Computed values

zinc-blende ZnS, +1.6% [111] uniaxial strain by HSE -> calculated smallest direct gap 3.072 eV; vs expt.: unstrained ZnS (sphalerite, F-43m): band gap 3.6 eV
LuKTe2 (I4/mcm) by SevenNet-0 (machine-learned potential) -> volume 37.5 Å³ per atom
FeRh4Ge3 (#55) by GGA-PBE -> max. atomic spin moment m_s 2.450 μ_B
SbNiO3 (#99) by rev-vdW-DF2 -> density ρ 6.742 g/cm³, mean nearest-neighbor separation 1.970 angstrom, cell parameter a 3.698 angstrom, unit cell dimension c 4.115 angstrom, average distance from the Ni site to its 5 nearest neighbors 1.893 angstrom